Computed values

hybrid DFT (HSE06) predicts that an O vacancy near the interface of amorphous ZrO2 on amorphous Al2O3 (1.8 Å into the amorphous ZrO2 from interface 1, at a site bonded to 4 Zr) (remark: one site in one model; the glass itself may hold the carrier; a lower structure may be missing; this method missed its lab check; includes rebonding) has an unrelaxed trap level (+1 → +2, initial-state geometry) above the valence band top of amorphous ZrO2 of 3.16 eV, an E(q = +2, geometry of q = +1) − E(q = +2, relaxed geometry) of 1.36 eV and a 1D configuration coordinate offset ΔQ, charge states +2/+1 of 8.4 amu^½ Å.